Computed values

Crystal  Symmetry  Case  Theory  Result
La₂OS₂(010) surface  Pnma, #62  4.1 Å slab  DFT (PBE)  mean nearest-neighbour distance 2.488 angstrom; film thickness t from the outermost nuclear positions 3.343 angstrom; closest atom–atom distance 2.272 angstrom
yttrium dodecaboride(001) surface  Fm3̄m, #225  11.2 Å slab  DFT (PBE)  mean nearest-neighbour distance 1.766 angstrom; film thickness t from the outermost nuclear positions 9.755 angstrom; closest atom–atom distance 1.653 angstrom
ordered Sn₀.₅Ge₀.₅O₂(001) surface  P2₁/c, #14  7.4 Å slab  DFT (PBEsol)  mean nearest-neighbour distance 1.884 angstrom; film thickness t from the outermost nuclear positions 6.785 angstrom; closest atom–atom distance 1.796 angstrom
ZrNb2  Fmmm  (010) surface, 19.7 Å film  DFT (PBE)  mean nearest-neighbour distance 2.821 angstrom; film thickness t from the outermost nuclear positions 17.47 angstrom; closest atom–atom distance 2.719 angstrom
MnNbP₂ (manganese niobium phosphide)  P3̄m1, #164  (101̄0) facet, 11.3 Å slab  DFT (PBEsol)  mean nearest-neighbour distance 2.339 angstrom; film thickness t from the outermost nuclear positions 10.49 angstrom; closest atom–atom distance 2.271 angstrom
RuNiGaAl  P4mm  (110) surface, 8.4 Å film  DFT (PBEsol)  mean nearest-neighbour distance 2.482 angstrom; film thickness t from the outermost nuclear positions 6.604 angstrom; closest atom–atom distance 2.405 angstrom
aluminum sulfide(101̄1) surface  R3̄c, #167  7.5 Å slab  DFT (PBE)  mean nearest-neighbour distance 2.352 angstrom; film thickness t from the outermost nuclear positions 5.505 angstrom; closest atom–atom distance 2.321 angstrom
WC-type vanadium nitride(112̄0) surface  P6̄m2, #187  4.1 Å slab  DFT (PBEsol)  mean nearest-neighbour distance 1.935 angstrom; film thickness t from the outermost nuclear positions 2.550 angstrom; closest atom–atom distance 1.891 angstrom
zircon-type yttrium orthovanadate(110) surface  -  10.0 Å slab  DFT (PBEsol)  mean nearest-neighbour distance 1.801 angstrom; film thickness t from the outermost nuclear positions 9.487 angstrom; closest atom–atom distance 1.699 angstrom
CdSiN2  R3m  (11-20) surface, 4.7 Å film  DFT (PBEsol)  mean nearest-neighbour distance 1.806 angstrom; film thickness t from the outermost nuclear positions 3.902 angstrom; closest atom–atom distance 1.642 angstrom
ordered In₀.₅Ga₀.₅As(010) surface  Cm, #8  8.3 Å slab  DFT (PBEsol)  mean nearest-neighbour distance 2.498 angstrom; film thickness t from the outermost nuclear positions 6.914 angstrom; closest atom–atom distance 2.437 angstrom
CaMgS₂ (calcium magnesium sulfide)  R3̄m, #166  (101̄0) facet, 5.6 Å slab  DFT (PBE)  mean nearest-neighbour distance 2.552 angstrom; film thickness t from the outermost nuclear positions 5.344 angstrom; closest atom–atom distance 2.437 angstrom
matlockite-type BaFCl  P4/nmm  (100) surface, 11.1 Å film  DFT (PBE)  mean nearest-neighbour distance 2.796 angstrom; film thickness t from the outermost nuclear positions 9.023 angstrom; closest atom–atom distance 2.536 angstrom
ordered HgSe₀.₈Te₀.₂(100) surface  I4̄m2, #119  6.6 Å slab  DFT (r2SCAN)  mean nearest-neighbour distance 2.653 angstrom; film thickness t from the outermost nuclear positions 5.055 angstrom; closest atom–atom distance 2.621 angstrom
LaNiBN(100) surface  P4/nmm, #129  5.6 Å slab  DFT (PBE)  mean nearest-neighbour distance 1.840 angstrom; film thickness t from the outermost nuclear positions 3.663 angstrom; closest atom–atom distance 1.373 angstrom
Mg2CdO3  P-3m1  (10-10) surface, 10.6 Å film  DFT-LDA  mean nearest-neighbour distance 2.012 angstrom; film thickness t from the outermost nuclear positions 9.498 angstrom; closest atom–atom distance 1.877 angstrom
MgNi₂P (magnesium nickel phosphide)  Pnma, #62  (100) facet, 16.0 Å slab  DFT (PBEsol)  mean nearest-neighbour distance 2.308 angstrom; film thickness t from the outermost nuclear positions 15.34 angstrom; closest atom–atom distance 2.178 angstrom
tin dioxide  -  slab cut parallel to the (110) plane, roughly 7 Å in thickness, outermost Sn sites occupied by Nb  DFT (PBE)  mean nearest-neighbour distance 1.948 angstrom; thickness excluding van der Waals radii 6.693 angstrom; d_NN between a substituted site and the rest of the film 1.847 angstrom
PdTaNbS₆ (palladium tantalum niobium sulfide)  Cm, #8  2D slab, thickness 1 layer  PBE+D3(BJ)  mean nearest-neighbour distance 2.407 angstrom; thickness excluding van der Waals radii 3.689 angstrom; lattice parameter a 3.242 angstrom; lattice parameter b 18.09 angstrom
ordered MgSe₀.₂₅Te₀.₇₅(112̄0) surface  P3m1, #156  6.8 Å slab  DFT (PBE)  mean nearest-neighbour distance 2.677 angstrom; film thickness t from the outermost nuclear positions 4.986 angstrom; closest atom–atom distance 2.506 angstrom
Pt3NiS4  Pmmm  (110) surface, 9.0 Å film  DFT (PBE)  mean nearest-neighbour distance 2.236 angstrom; film thickness t from the outermost nuclear positions 7.502 angstrom; closest atom–atom distance 2.102 angstrom
Y₃Ru intermetallic  Pnma, #62  (010) facet, 4.5 Å slab  DFT (PBEsol)  mean nearest-neighbour distance 2.697 angstrom; film thickness t from the outermost nuclear positions 3.453 angstrom; closest atom–atom distance 2.673 angstrom
fcc silver(111) surface  -  11.7 Å slab  DFT (PBEsol)  mean nearest-neighbour distance 2.865 angstrom; film thickness t from the outermost nuclear positions 9.376 angstrom; closest atom–atom distance 2.865 angstrom
ordered WGe₀.₅Si₁.₅(010) surface  Amm2, #38  9.1 Å slab  DFT (PBEsol)  mean nearest-neighbour distance 2.529 angstrom; film thickness t from the outermost nuclear positions 7.363 angstrom; closest atom–atom distance 2.489 angstrom
GeSb2Se2Te2  R3m  sheet, 2 layers  rev-vdW-DF2  mean nearest-neighbour distance 2.872 angstrom; thickness excluding van der Waals radii 24.16 angstrom; average layer-to-layer distance 13.44 angstrom
ordered Si₁.₅Sn₀.₅C(112̄0) surface  P3m1, #156  3.5 Å slab  DFT (PBE)  mean nearest-neighbour distance 1.917 angstrom; film thickness t from the outermost nuclear positions 2.955 angstrom; closest atom–atom distance 1.351 angstrom
Al₂Ni intermetallic  P3̄m1, #164  (112̄0) facet, 9.7 Å slab  DFT (PBEsol)  mean nearest-neighbour distance 2.402 angstrom; film thickness t from the outermost nuclear positions 8.462 angstrom; closest atom–atom distance 2.315 angstrom
ordered Ga₀.₅Al₀.₅  -  slab cut parallel to the (101̄0) plane, slab thickness ca. 8 Å, Miller indices {211} in the underlying cubic lattice, Sn substitution at the outermost Al positions  DFT (PBEsol)  mean nearest-neighbour distance 2.764 angstrom; thickness excluding van der Waals radii 7.536 angstrom; d_NN between a substituted site and the rest of the film 2.889 angstrom
TiAsTe(100) surface  Immm, #71  7.1 Å slab  DFT (PBEsol)  mean nearest-neighbour distance 2.611 angstrom; film thickness t from the outermost nuclear positions 5.971 angstrom; closest atom–atom distance 2.548 angstrom
InGaNAs(112̄0) surface  R3m, #160  3.6 Å slab  DFT (r2SCAN)  mean nearest-neighbour distance 2.085 angstrom; film thickness t from the outermost nuclear positions 2.994 angstrom; closest atom–atom distance 1.868 angstrom
ordered Sn₀.₅Si₀.₅O₂(010) surface  Cmmm, #65  12.9 Å slab  DFT (PBEsol)  mean nearest-neighbour distance 1.849 angstrom; film thickness t from the outermost nuclear positions 12.13 angstrom; closest atom–atom distance 1.749 angstrom
AgRu intermetallic  P6̄m2, #187  (112̄0) facet, 6.7 Å slab  DFT (PBEsol)  mean nearest-neighbour distance 2.538 angstrom; film thickness t from the outermost nuclear positions 5.735 angstrom; closest atom–atom distance 2.373 angstrom